[r²SCAN] CuAu-I ordered In₀.₅Ga₀.₅As, zinc replacing gallium neighboring an arsenic vacancy, In and Ga in alternate (001) planes (the real alloy is mostly random), charge 0, atom: In with 3 As at 2.69 to 2.75 Å and 1 In at 3.03 Å, 2.1 Å from the defect (remark: the vacancy's electrons may be shared out unevenly): QTAIM atomic charge of In in the ground state = 0.50 e, In Bader charge variation ΔQ with respect to the perfect lattice = -0.21 e